Simulation summary

* GeSe2 (amorphous), reaction Ge-Se + NH3 → Ge-NH2 + H-Se of one molecule with one Ge-Se bond, representative scissile bond of 2.4 Å, attacked Ge center 4-fold coordinated by Se, departing Se 2-fold by Ge with a bond angle of 101°: r2SCAN+rVV10 (remark: this method missed its lab check on reaction energies; a learned potential made the glass) reaction free energy ΔG (T = 25 °C, p = 1 bar for each gas) 1.31 eV, reaction free energy ΔG (T = 400 °C, p = 1 bar for each gas) 1.86 eV, reaction free energy ΔG (T = 900 °C, p = 1 bar for each gas) 2.53 eV